First-principles data

[PBEsol Born charges] a-SiO2 surface at a coverage of 4.1 OH/nm², cell's unreacted O-H bonds (1, held in place) around the step O-H* + SiMe3Cl → O-SiMe3* + HCl, 1.5 nm² supercell (remark: not checked against measurements; one small patch, and a learned potential made the glass; rough, from few k-points): summed infrared intensity of their stretches (before the step, field normal to the surface) = 23 km/mol
[PBEsol Born charges] H-terminated Si(110), cell's unreacted Si-H bonds (9, held in place) around the step H* + H* → H2(g) (at two bonded surface atoms (Ge-H and Ge-H)), 1.3 nm² supercell (remark: not checked against measurements; the product may have lower forms; rough, from few k-points): summed infrared intensity of their stretches (after the step, field normal to the surface) = 66 km/mol
[PBEsol Born charges] NH2/NH-terminated β-Si3N4(0001) (6.0 NH2 nm⁻², 6.0 NH nm⁻²), cell's unreacted N-H bonds (22, held in place) around the step N-H* + SiMe2(NMe2)2 → N-SiMe(NMe2)2* + CH4, 1.5 nm² supercell (remark: not checked against measurements; the product may have lower forms; rough, from few k-points): summed infrared intensity of their stretches (after the step, field normal to the surface) = 208 km/mol
[PBEsol Born charges] hydroxylated α-Al2O3(0001) slab bearing 15.3 bridging OH per square nanometer of surface, cell's unreacted O-H bonds (17, held in place) around the step O-HfCl3* + H2O → O-HfCl2(OH)* + HCl (earlier: HfCl4 binds at O-H and loses Cl as HCl), 1.4 nm² supercell (remark: not checked against measurements; rough, from few k-points): summed infrared intensity of their stretches (before the step, field normal to the surface) = 318 km/mol
[PBEsol Born charges] 2×1-reconstructed (100) face of germanium with each row consisting of identically oriented OH–Ge–Ge–H dimers, cell's unreacted Ge-H bonds (3, held in place) around the step O-H* + Hf(NMe2)4 → O-Hf(NMe2)3* + HNMe2, 1.3 nm² supercell (remark: not checked against measurements; the product may have lower forms; rough, from few k-points): summed infrared intensity of their stretches (after the step, field normal to the surface) = 47 km/mol